Computed values

| formula | space group | method | result | experiment |
|---|---|---|---|---|
| CaN8Si6 | #44 | r²SCAN | crystallographic density Dx 3.03 g cm⁻³; E_hull (compound itself excluded from the hull) 43 meV atom⁻¹; cohesive energy (E_coh) 5.82 eV per atom | - |
| Rb2S3Sn2 | #199 | r2SCAN+rVV10 | crystallographic density Dx 3.41 g cm⁻³; E_hull (compound itself excluded from the hull) 60 meV atom⁻¹; cohesive energy (E_coh) 3.45 eV per atom | - |
| IrO5V | #62 | r2SCAN+U | crystallographic density Dx 5.01 g cm⁻³; E_hull (compound itself excluded from the hull) 73 meV atom⁻¹ | - |
| Mn5Ge3 | P63/mcm | r2SCAN+rVV10 | crystallographic density Dx 7.41 g cm⁻³; E_hull (compound itself excluded from the hull) -36 meV atom⁻¹; cohesive energy (E_coh) 3.91 eV per atom; N(EF) 0.40 per eV per atom | - |
| C3NY8 | #166 | rev-vdW-DF2 | crystallographic density Dx 4.79 g cm⁻³ | - |
| UOsGa3 | Pnma | r²SCAN | crystallographic density Dx 11.23 g cm⁻³; E_hull (compound itself excluded from the hull) 130 meV atom⁻¹; cohesive energy (E_coh) 4.72 eV per atom; N(EF) 0.44 per eV per atom | - |
| NaBeSb | P63/mmc | r2SCAN+rVV10 | crystallographic density Dx 3.74 g cm⁻³; E_hull (compound itself excluded from the hull) 4 meV atom⁻¹; cohesive energy (E_coh) 2.89 eV per atom | density 3.71 g/cm³ (Ni2In type, directly measured density) |
| MnCoGa2 | P4/mmm | r²SCAN | crystallographic density Dx 8.22 g cm⁻³; E_hull (compound itself excluded from the hull) 49 meV atom⁻¹; cohesive energy (E_coh) 3.59 eV per atom; N(EF) 0.40 per eV per atom | - |
| Ga4O9V2 | #12 | r²SCAN | crystallographic density Dx 5.42 g cm⁻³; E_hull (compound itself excluded from the hull) 12 meV atom⁻¹; cohesive energy (E_coh) 5.35 eV per atom | - |
| CaCu5-type Fe5Gd | - | r²SCAN | crystallographic density Dx 7.98 g cm⁻³; E_hull (compound itself excluded from the hull) 9 meV atom⁻¹; cohesive energy (E_coh) 4.55 eV per atom; N(EF) 0.72 per eV per atom | - |
| NaYP4O12 | C2/c | r2SCAN+rVV10 | crystallographic density Dx 3.25 g cm⁻³; E_hull (compound itself excluded from the hull) 20 meV atom⁻¹; cohesive energy (E_coh) 5.66 eV per atom | - |
| S2Sb5Se5 | #12 | r2SCAN+rVV10 | crystallographic density Dx 5.47 g cm⁻³; E_hull (compound itself excluded from the hull) 87 meV atom⁻¹; cohesive energy (E_coh) 3.01 eV per atom; N(EF) 0.19 per eV per atom | - |
| AuInSe2 | #166 | r2SCAN+rVV10 | crystallographic density Dx 7.21 g cm⁻³; E_hull (compound itself excluded from the hull) 62 meV atom⁻¹; cohesive energy (E_coh) 3.32 eV per atom | - |
| Au3Bi4Nd3 | #220 | r2SCAN+rVV10 | crystallographic density Dx 11.60 g cm⁻³; E_hull (compound itself excluded from the hull) -67 meV atom⁻¹ | - |
| L21 InMnNi2 | - | r²SCAN | crystallographic density Dx 8.71 g cm⁻³; E_hull (compound itself excluded from the hull) 49 meV atom⁻¹; cohesive energy (E_coh) 3.94 eV per atom; N(EF) 0.83 per eV per atom | - |
| Ac3GeSe2 | Immm | r²SCAN | crystallographic density Dx 7.64 g cm⁻³; E_hull (compound itself excluded from the hull) -15 meV atom⁻¹; cohesive energy (E_coh) 5.10 eV per atom; N(EF) 0.31 per eV per atom | - |